{"compound": "bare Mo(110)", "system": "reaction MoO2Cl2 → MoO2Cl* + Cl* at a full inhibitor layer of butylphosphonic acid (bound by BuPO3H2 → PC4H10O3* + ½ H2; 5.9 per nm²), less one molecule per cell,, 1.54 nm² cell", "method": "rev-vdW-DF2//r2SCAN+rVV10", "remark": "not checked against measurements; its electronic state is in doubt; other bonds change too; the reference layer relaxed to a lower form", "ΔE_rxn (separated reactants → adsorbed products) [eV]": -0.83}
{"compound": "gas-phase reaction ZrMe(NMe2)3 → ZrMe(NMe2)2 + NMe2", "method": "a collision-limit estimate on PBE0-D3(BJ)", "remark": "not checked against measurements", "maximum possible log10 k∞ at 200 °C, k∞ in s⁻¹": -19.5, "maximum possible log10 k∞ at 300 °C, k∞ in s⁻¹": -12.6, "maximum possible log10 k∞ at 400 °C, k∞ in s⁻¹": -7.7}
{"compound": "β-Si3N4", "system": "palladium at the silicon position, lowest-energy configuration for each charge state", "method": "HSE06", "remark": "the spin is unsure; the supercell may bias an open shell's anisotropy; not checked against measurements", "lowest principal elastic dipole moment at charge -1 and EF = Ev (positive sign: defect expands the lattice) [eV]": 14.1, "intermediate principal component of the defect elastic dipole in charge state -1, Fermi energy at the valence-band maximum, positive for a defect that expands the host [eV]": 21.1, "maximum eigenvalue of the elastic dipole tensor Pij for q = -1 and EF = E_VBM (positive = expansive) [eV]": 21.4}
{"compound": "wurtzite GaN with Li on 12.5% of the cation sites and Zr on 25% of the cation sites", "system": "stress-free, one quasi-random Ga30Zr12Li6N48 cell, single domain", "method": "HSE06", "remark": "the same calculation in r2SCAN+rVV10 missed its lab check", "33 component of the piezoelectric strain tensor d [pm/V]": 29.7, "31 component of the piezoelectric strain tensor d [pm/V]": -9.6, "15 component of the piezoelectric strain tensor d [pm/V]": -2.4, "film piezoelectric modulus d33,f under substrate clamping, along c [pm/V]": 17.43}
{"compound": "amorphous 1:3:2 indium-gallium-zinc oxide", "system": "O atom (neighbours Ga at 1.95 Å (which has 5 O), Zn at 1.96 Å (4 O), Zn at 2.00 Å (4 O), In at 2.20 Å (5 O)), defect-free, melt-quenched sample 3", "method": "LAK ΔSCF on r2SCAN geometries", "remark": "not checked against measurements; a learned potential made the glass", "ΔEB(O 1s) with respect to the pristine-film O average [eV]": 0.04}
{"compound": "AlN(10-10) slab, initially bare, with H surface coverage of 13.0 atoms per square nanometre", "system": "reaction H(g) → H(surface), in-plane supercell area: 0.93 nm2", "method": "rev-vdW-DF2//r2SCAN+rVV10", "remark": "not checked against measurements", "coverage-averaged reaction energy, 0 → this coverage [eV]": -3.21}
{"compound": "Hf in place of one W atom 4.6 Å below the W(100) surface", "method": "RPBE on rescaled rev-vdW-DF2 geometries", "remark": "the same calculation in rev-vdW-DF2 missed its lab check on pure metals", "reaction energy ΔE for host + Hf(s) → Hf-substituted host + W(s) [eV]": 0.24}
{"compound": "zinc-blende Si0.5Ge0.5", "system": "platinum at the silicon position, ordered compound, not a random alloy, M_tot(q = 0) = 2 μB, M_tot(q = -1) = 1 μB", "method": "DD-r2SCAN", "remark": "the same atoms are lower as another defect; the spin is unsure; such values missed their lab check", "vertical luminescence energy for conduction-band electron capture, initial defect charge 0 [eV]": 0.32, "vertical optical transition energy for electron ionization at q = -1 [eV]": 0.59, "vertical emission energy for recombination of a valence band hole with the defect in charge state -1 [eV]": 0.51, "E_abs for hole photoemission to the valence band from q = 0 (vertical) [eV]": 0.78}
{"compound": "Si-Ge hydrolysis aided by F⁻ (aqueous, SiGe modeled as the cluster SiH2(GeH3)-GeH3)", "system": "1 M etchant, +3 explicit H2O, direct reaction, no adduct formed", "method": "ωB97M-V/SMD//B3LYP-D4", "remark": "this method missed its lab check", "ΔG of the reactant complex vs. separated reactants (25 °C) [kJ/mol]": 29.6, "ΔG of the intermediate vs. separated reactants (bond broken, new group bound to the center, 25 °C) [kJ/mol]": 72.6, "relative Gibbs energy of TS2 (hydrogen transfer, 25 °C, separated reactants as zero) [kJ/mol]": 88.9, "Gibbs free energy change from the separated reactants to the product complex at 25 °C [kJ/mol]": -35.1}
{"compound": "second intermediate in the aqueous cleavage of the B-N bond of B(OH)2-NHSiH3 (a cluster model of SiBN) by water", "system": "3 further explicit waters, in pure water, associative path; at this point: adduct", "method": "B3LYP-D4/C-PCM", "length of the B–N bond to the leaving group [Å]": 1.646}
{"compound": "loss of one F atom from adsorbed SiFCH3 to the surface, forming SiCH3* and F*, on Si-terminated WSi2(112) in the tetragonal phase", "method": "optB88-vdW//rev-vdW-DF2", "remark": "not checked against measurements", "reaction energy for separately adsorbed reactants and products [eV]": -0.27}
{"compound": "amorphous 4:2:3 indium-gallium-zinc oxide", "system": "In atom (bonded to 5 O; 3.74 Å from the defect) at interstitial H (charge -1; as H on metal; nearest metals In at 1.7 Å, In at 2.4 Å, In at 3.1 Å, Zn at 3.3 Å and Zn at 3.6 Å)", "method": "LAK on r2SCAN geometries", "remark": "such values missed their lab check, which had only other elements; a learned potential made the glass; usually not the lowest form at this charge", "quadrupole coupling constant C_Q of ¹¹⁵In [MHz]": 107}
{"compound": "hydroxylated monoclinic HfO2(-111), with 2.3 terminal OH and 2.3 bridging OH per nm²", "system": "band of the O-H stretch of hydrogen-bonded OH bonded to two Hf (the 2nd highest in wavenumber of 3 such; one mode per cell) at the reacting site after the step (O)2HfCl2* + H2O → (O)2HfCl(OH)* + HCl (earlier: HfCl4 binds at O-H and loses Cl as HCl, then the grafted group loses Cl as HCl to another O-H), 1.3 nm² cell", "method": "rev-vdW-DF2", "remark": "such values missed their lab check in r2SCAN+rVV10; the product may have lower forms", "harmonic normal-mode frequency [1/cm]": 2978}
{"compound": "CHCHCHCHCCHCHCH adsorbed on Al-terminated θ-CuAl2(001)", "method": "optB88-vdW//rev-vdW-DF2", "remark": "the same calculation in rev-vdW-DF2 missed its lab check", "E_f (vs. CH4(g), H2(g)) [eV]": 8.53}
{"compound": "gaseous OsI", "system": "name: osmium monoiodide", "method": "ωB97M-V//ωB97X-D3(BJ)", "remark": "not a one-electron transition, so may not be a spectrum's first strong band", "cation relaxation energy (E_relaxed − E_neutral geometry) [eV]": -0.13, "anion relaxation energy (E_relaxed − E_neutral geometry) [eV]": -0.21}
{"compound": "gas-phase reaction Al(N(CH3)2)2(MeCp) → AlH(N(CH3)2)(MeCp) + CH3NCH2", "method": "ωB97M(2)//PBE0-D3(BJ)", "remark": "not checked against measurements", "reaction enthalpy at 298 K [kJ/mol]": 144.2}